CoTiF$_{6}$ in Fm$\bar{3}$m, No. 225 / AM05 (remark: not the ground state) / D(E) averaged from about 0.2 eV below to about 0.2 eV above E$_{F}$: 0.815 states/eV per atom / spin polarisation in the vicinity of the Fermi level: -100 % / maximum local spin moment: 2.717 Bohr magnetons